Compound, Symmetry, System, Theory, Remark, Result
ordered Hf₀.₅Zr₁.₅Pd, "Fmm2, orthorhombic", -, r²SCAN, the magnetic order is undecided, largest local moment 0.21 Bohr magnetons; magnetization 0.06 T; abs((N_↑ − N_↓)/(N_↑ + N_↓)) at EF 1 %; E(lowest non-FM order) − E(FM) 3 meV per magnetic atom
Zr2N2Po, C2/c, -, r²SCAN, -, volume 19.4 Å^3/atom
CoPtP, "Pnma, orthorhombic", "(011) surface plane, non-spin-polarized", r²SCAN, -, electron work function 4.88 eV
Hf3Pb2C2, P-3m1, -, r²SCAN, -, volume 19.4 Å^3/atom